First-principles data

- single Ir atom on Se-deficient freestanding monolayer 1T-PtSe$_2$, one Se atom removed from the top surface: RPBE on r2SCAN+rVV10 geometries (remark: the same calculation in r2SCAN+rVV10 missed its lab check; may not be converged) energy relative to the free atom (at the transition state for passing through) -1.87 eV, energy relative to an adatom on the pristine sheet (at the transition state for passing through) 1.28 eV
- Si(CH3)3(OC(CH3)(CHC(CH3)(O))) adsorbed on Co(0001): RPBE//rev-vdW-DF2 (remark: the same calculation in rev-vdW-DF2 missed its lab check) adsorption energy (negative if bound) 0.74 eV, formation energy (against CH4(g), H2O(g), SiH4(g) and H2(g)) 7.82 eV
- S at a subsurface interstitial site of Al-terminated RuAl(100), S: 1.4 at./nm², strongest-binding site 2.15–4.3 Å deep: rev-vdW-DF2 vibrational frequency of S in the fixed host (lowest of three modes) 418 cm⁻¹, vibrational frequency of S in the fixed host (middle of three modes) 418 cm⁻¹, vibrational frequency of S in the fixed host (highest of three modes) 454 cm⁻¹
- (2×1) phase of H-covered Ge(001), neutral Sn atom on Ge's site, 1.28 nm² surface cell: r2SCAN+rVV10 mean length of the Sn atom's bonds to the host (in the sixth atomic layer) 2.58 Å, mean length of the Sn atom's bonds to the host (in the ninth atomic layer) 2.58 Å
- gas-phase ion-pair formation e⁻ + GaF3(NHMe2) → GaF2(NHMe2)⁺ + F⁻ + e⁻: PBE0-D3(BJ)//ωB97X-D3(BJ) (remark: not checked against measurements) thermochemical threshold energy at 0 K 9.11 eV
- bare (111) face of copper, reaction Hacac → C5H7O2* + H* (by C-H scission; Hacac = acetylacetone (enol)), 0.88 nm² supercell: r2SCAN+rVV10 Bader charge of the reacting C atom at the transition state -0.14 e, Bader charge of the reacting H atom at the transition state -0.10 e
- Co at the Σ5 symmetric tilt grain boundary on the (210) plane with [001] tilt axis in fcc Rh, energetically preferred site, 0.81 nm² of boundary area per solute atom: r2SCAN shortest Co-Rh distance from the solute 2.33 Å, Bader charge of the Co solute 0.45 e, Hirshfeld magnetic moment of the Co solute 2.14 μB, Voronoi volume of the Co solute 13.7 Å³
- (0001)-oriented α-Al$_2$O$_3$ with a hydroxylated surface, 15.3 bridge-bonded OH per nm², reaction O-AlMe(OiPr)* → O-AlMe(OH)* + MeCH=CH2 (alkene elimination; following O-H* + AlMe2(OiPr) → O-AlMe(OiPr)* + CH4; the grafted Al is bonded to one O and one OH of the surface), 1.37 nm² surface cell: RPBE//r2SCAN+rVV10 (remark: not checked against measurements) reaction energy (to the separated products) 0.22 eV, reaction energy (to the adsorbed products, before desorption) 0.39 eV, desorption energy of the gaseous product -0.17 eV
- interstitial carbon near the 4H-SiC(11$\bar{2}$0)/SiO$_2$ interface, 6.4 Å into the 4H-SiC from interface 1, bonded to 1 C + 2 Si at charge +2, bonded to 1 C + 3 Si at charge -2: HSE06 (remark: one site in one model; this method missed its lab check) vertical level above valence band of 4H-SiC (charge +2 to +1) 1.45 eV, relaxation energy after the vertical transition (charge +2 to +1) 0.56 eV, vertical level above valence band of 4H-SiC (charge +1 to +2) 0.34 eV, relaxation energy after the vertical transition (charge +1 to +2) 0.55 eV, mass-weighted displacement ΔQ between the charge states (+2/+1) 1.7 amu^½ Å
- Ru(0001)-(2×2) with 0.25 ML of O in hcp sites, surface O atom (bonded to 3 Ru, and to Zr of the adsorbate; 0.2 Å above the adsorbate-free surface's top heavy atom) beside intact adsorbed ZrCl4, at a coverage of 0.99/nm²: PBEsol ΔSCF on r2SCAN+rVV10 geometries (remark: its lab check passed, but had no case like this) core-level O 1s binding energy (from the Fermi level, calibrated to one measured line) 531.06 eV
- CdTe (F-43m), intrinsic stacking fault on (111), with 2×10²⁰ free holes per cm³: PBEsol on r2SCAN geometries (remark: not checked against measurements) fault energy 12.0 mJ/m²
- stack of α-In2Se3-type In2S3 (fourfold side down), α-In2Se3-type In2S3 (fourfold side up) and α-In2Se3-type In2S3 (fourfold side down) (bottom to top) in AbBcA BaCcB CaAbC stacking, sites labeled bottom to top, uppercase for anions and lowercase for cations: HSE06 on r2SCAN+rVV10 geometries (remark: not checked against measurements) mean electrostatic potential at layer 2's atoms minus layer 1's (from the bottom) -1.1 mV, mean electrostatic potential at layer 3's atoms minus layer 2's (from the bottom) 13.9 mV
- gaseous MoO2(NH2)⁺, cation of: amidodioxomolybdenum: ωB97M-V//ωB97X-D3(BJ) ground-state spin multiplicity 1
- the gas-phase ion-pair formation e⁻ + WClBr → WCl⁺ + Br⁻ + e⁻: PBE0-D3(BJ)//ωB97X-D3(BJ) (remark: not checked against measurements; a ground state's spin is unsure) thermochemical threshold energy at 0 K 8.60 eV
- adsorbate-free Ir (111) facet, Co atom (bonded to 7 C, and to 2 Ir of the surface) of intact adsorbed CoCp(CO)2, at a coverage of 0.98/nm²: RPBE ΔSCF on r2SCAN+rVV10 geometries (remark: its lab check passed, but had no case like this; partly dissociated, with a bond stretched by over 18%; its calibration, in a metal, may not carry over; at best metastable, as a reacted form is lower; less sure for a transition metal in a compound) core-level Co 2p3/2 binding energy (from the Fermi level, calibrated to one measured line) 778.87 eV
- reaction in which peracetic acid oxidizes the Si–Sn bond of the SiGeSn model cluster SiF$_3$–SnH$_3$ in water, reactants plus 3 explicit H2O, etchant conc. 1 M, multistep oxidative route: ωB97M-V/C-PCM//B3LYP-D4 (remark: this method missed its lab check; the change with temperature is unreliable) log10 of the Eyring rate per bond in s⁻¹ (80 °C, 1 mol/L of etchant) 2.8
- C14 MgZn$_2$, geometry optimized at the r²SCAN level: PBEsol + Boltzmann transport with a constant mean free path (remark: the same calculation in r2SCAN missed its lab check; a component's sign depends on the scattering that is assumed) ordinary weak-field Hall coefficient at 295 K (negative if electron-like) (field along a) 4.43 ×10⁻¹⁰ m³/C, ordinary weak-field Hall coefficient at 295 K (negative if electron-like) (field along c) -1.52 ×10⁻¹⁰ m³/C, ordinary weak-field Hall coefficient at 295 K (negative if electron-like) (averaged over directions) 2.45 ×10⁻¹⁰ m³/C
- orthorhombic Ni$_5$Al$_3$ (Cmmm, no. 65), Al$_\text{Ni}$ defect, Wyckoff multiplicity 2, point symmetry D$_{2h}$, axes chosen so that b > a: PBEsol + dilute-defect thermodynamics with r2SCAN vibrations (remark: not checked against measurements) log10 of the equilibrium concentration per lattice site at 400 °C (stoichiometric crystal) -4.0, log10 of the equilibrium concentration per lattice site at 400 °C (0.2 at.% excess Al) -2.7, log10 of the equilibrium concentration per lattice site at 400 °C (0.2 at.% excess Ni) -5.3
- rhombohedral Zr$_3$Pd$_4$ (R$\bar{3}$, no. 148): r2SCAN lattice constant a (hexagonal axes) 12.564 Å, lattice constant c (hexagonal axes) 5.547 Å
- cubic carbon (Fd$\bar{3}$m, no. 227), Ag$_\text{C}$ defect, atoms exchanged with reservoirs of the pure elements: HSE06 (remark: not checked against measurements) formation energy with Fermi level at valence band top (charge -2) 22.66 eV
- gaseous GeH2(PMe3), name: dihydrido(trimethylphosphine)germanium: ωB97M-V without VV10//ωB97X-D3(BJ) (remark: not checked against measurements) mean static electronic polarizability 16.1 Å³
- amorphous indium-zinc oxide (1:3 In:Zn), Zn atom (bonded to 4 O; 3.24 Å from the defect) at interstitial H (charge -1; as H on metal; nearest metals Zn at 1.7 Å, Zn at 1.7 Å, Zn at 2.6 Å, In at 3.0 Å and Zn at 3.1 Å): HSE06 on r2SCAN geometries (remark: such values missed their lab check; a learned potential made the glass; usually not the lowest form at this charge; includes a lasting rearrangement of the glass) quadrupole coupling C_Q of ⁶⁷Zn 20.7 MHz
- (101)-oriented α-cristobalite SiO$_2$ with a single-silanol surface concentration of 4.9 × 10¹⁴ cm⁻², surface O atom (bonded to H and Si, and to Al of the adsorbate; donating an H bond to O; level with the adsorbate-free surface's top heavy atom) beside intact adsorbed AlF3, at a coverage of 0.61/nm²: r2SCAN+rVV10 bond length O-H 0.98 Å, bond length O-Si 1.70 Å, bond length O-Al (to the adsorbate) 1.88 Å, hydrogen-bond length from H to its acceptor (donated to O) 2.17 Å
- Ge–H bond scission in GeF$_3$-H by F⁻(aq), 3 additional explicit water molecules, 1 M etchant, associative mechanism: ωB97M-V/SMD//B3LYP-D4 (remark: this method missed its lab check; ωB97M-V's barriers for Ge and SiGe are far above those from measured etch rates) gas-phase electronic part of the Gibbs energy barrier at 25 °C 109.1 kJ/mol, continuum solvation part of the Gibbs energy barrier at 25 °C -3.6 kJ/mol, zero-point part of the Gibbs energy barrier at 25 °C -10.5 kJ/mol, thermal enthalpy part of the Gibbs energy barrier at 25 °C -1.4 kJ/mol, entropic (-TΔS) part of the Gibbs energy barrier at 25 °C 2.6 kJ/mol
- gas-phase insertion Co(tmeda)Cl2 + SiH2 → Co(SiH2Cl)(tmeda)Cl, tmeda: tetramethylethylenediamine: ωB97X-D3(BJ) reaction entropy at 298 K and 1 bar -157.3 J/(mol K), zero-point contribution to the reaction enthalpy 15.5 kJ/mol
- reaction MoH2Cp2(g) + 2 NH3(g) → Mo(s) + 4 C2H4(g) + 2 HCN(g): ωB97M-V with measured sublimation enthalpies (remark: this method missed its lab check) reaction enthalpy at 298 K 2.92 eV
- dissociation of adsorbed C$_2$H$_6$ into 2 adsorbed CH$_3$ on the Al-terminated Al$_3$Ti(110) surface: rev-vdW-DF2 C-C distance in the transition state (breaking bond) 2.22 Å, magnitude of the transition state's imaginary frequency (rigid slab) 582 cm-1, net Bader charge on the adsorbate in the transition state -0.49 e, zero-point correction to the forward barrier -0.14 eV
- the gas-phase ion-pair formation e⁻ + Ge(NMe2)4 → Ge(NMe2)3⁺ + NMe2⁻ + e⁻: PBE0-D3(BJ)//ωB97X-D3(BJ) (remark: not checked against measurements) thermochemical threshold energy at 0 K 8.15 eV
- rhombohedral InGaZnO$_4$ (R3m) with Zr substituting for 25% of the Ga (3.1×10²¹ dopants per cm³), ordered uncharged dopants in a crystal with separate gallium and zinc layers, r2SCAN-optimized lattice of the undoped material, spin-orbit effects ignored: r2SCAN (remark: not checked against measurements) band velocity relative to the undoped band's (corrected for the array's band folding, at the Fermi surface) 1.03, spectral weight kept by the unfolded band (at the Fermi surface) 90 %, share of the band on Zr (at the Fermi surface) 1.7 %, share of the band on the replaced atom before doping (at the Fermi surface) 4.3 %
- a-InGaZnO$_4$ at a low density of 5.53 g/cm³, Ga atom (bonded to 4 O; 3.05 Å from the defect) at interstitial H (charge +1; as a hydroxyl; nearest metals In at 2.6 Å, In at 2.6 Å, Zn at 2.8 Å, Ga at 3.0 Å and Ga at 3.0 Å): HSE06 on r2SCAN geometries (remark: such values missed their lab check; a learned potential made the glass) quadrupole coupling C_Q of ⁷¹Ga -11.2 MHz
- Be-substituted wurtzite Zn$_{0.67}$Mg$_{0.33}$O (16.7% cation-site substitution), fully relaxed Zn$_{24}$Mg$_{16}$Be$_8$O$_{48}$ supercell, one special quasi-random structure: HSE06 (remark: this method missed its lab check) theoretical band gap (counting any defect levels) 3.82 eV
- (2,4-dimethylpentadienyl)(ethylcyclopentadienyl)ruthenium adsorbed on hydroxylated monoclinic ZrO2(-111), with 4.5 bridging OH per nm², molecularly adsorbed at 0.75 per nm²: r2SCAN+rVV10 shortest bond from adsorbate H to surface Zr 2.57 Å, largest change in Ru-C bond length on adsorption 0.033 Å